{"formula": "WC-type vanadium nitride", "xc": "PBE", "remark": "doubtful", "electronic density of states near the Fermi level (within about 0.2 eV) [states/eV per atom]": 0.153}
{"formula": "NaKGe7 (11-20) surface", "sg": "P3m1, No. 156", "case": "6.3 Å thick film", "xc": "r²SCAN", "remark": "doubtful", "electronic density of states near the Fermi level (within about 0.2 eV) [states/eV per atom]": 0.124}
{"formula": "CoTiSi4 (010) surface", "sg": "Amm2, No. 38", "case": "5.2 Å thick film", "xc": "r²SCAN", "electronic density of states near the Fermi level (within about 0.2 eV) [states/eV per atom]": 0.442}
{"formula": "GaTi2Si", "case": "(010) film, slab thickness of about 10 Å, surface indexed in the ordered cell", "xc": "MS2", "remark": "doubtful: a missing or small moment may come from starting with too little spin, or none", "electronic density of states near the Fermi level (within about 0.2 eV) [states/eV per atom]": 1.023}
{"formula": "Ge4Si3C (11-20) surface", "sg": "R3m, No. 160", "case": "9.4 Å thick film", "xc": "r²SCAN", "electronic density of states near the Fermi level (within about 0.2 eV) [states/eV per atom]": 0.188}
{"formula": "B2 CoFe", "sg": "Pm-3m", "case": "(110) surface, 12.1 Å film", "xc": "PBEsol", "electronic density of states near the Fermi level (within about 0.2 eV) [states/eV per atom]": 0.695, "spin polarization near the Fermi level [%]": -52.10, "maximum site-projected spin moment [Bohr magnetons]": 2.881}
{"formula": "FeTiSb4", "sg": "I422, No. 97", "xc": "WC", "electronic density of states near the Fermi level (within about 0.2 eV) [states/eV per atom]": 0.720, "spin polarization near the Fermi level [%]": -28.46, "maximum site-projected spin moment [Bohr magnetons]": 2.402}
{"formula": "SnAl3 (100) surface", "sg": "I4/mmm, No. 139", "case": "10.6 Å thick film", "xc": "PBE", "electronic density of states near the Fermi level (within about 0.2 eV) [states/eV per atom]": 0.402}
{"formula": "Cu2AgPt (110) surface", "sg": "Pmm2, No. 25", "case": "4.4 Å thick film", "xc": "WC", "remark": "doubtful", "electronic density of states near the Fermi level (within about 0.2 eV) [states/eV per atom]": 0.473}
{"formula": "body-centered cubic gold (111) surface", "case": "9.4 Å thick film", "xc": "PBE", "electronic density of states near the Fermi level (within about 0.2 eV) [states/eV per atom]": 0.342}
{"formula": "ordered Sn0.5Ge0.25Si0.25 (010) surface", "sg": "Cm, No. 8", "case": "5.5 Å thick film", "xc": "revPBE", "remark": "doubtful", "electronic density of states near the Fermi level (within about 0.2 eV) [states/eV per atom]": 0.534}
{"formula": "CuMn (11-20) surface", "sg": "R-3m, No. 166", "case": "5.1 Å thick film", "xc": "PBE", "remark": "not the ground state", "electronic density of states near the Fermi level (within about 0.2 eV) [states/eV per atom]": 0.812, "spin polarization near the Fermi level [%]": -26.03, "maximum site-projected spin moment [Bohr magnetons]": 3.812}
{"formula": "MoGe (10-10) surface", "sg": "P6/mmm, No. 191", "case": "6.2 Å thick film", "xc": "PBEsol", "electronic density of states near the Fermi level (within about 0.2 eV) [states/eV per atom]": 0.763}
{"formula": "bcc indium (001) surface", "case": "17.1 Å thick film", "xc": "r²SCAN", "electronic density of states near the Fermi level (within about 0.2 eV) [states/eV per atom]": 0.453}
{"formula": "PbInTe2", "sg": "R-3m, No. 166", "xc": "PBE", "electronic density of states near the Fermi level (within about 0.2 eV) [states/eV per atom]": 0.515, "average electron speed at the Fermi level [10⁵ m/s]": 6.046}
{"formula": "beta-molybdenum monoboride (001) surface", "sg": "Cmcm, No. 63", "case": "4.6 Å thick film", "xc": "PBE", "electronic density of states near the Fermi level (within about 0.2 eV) [states/eV per atom]": 0.808}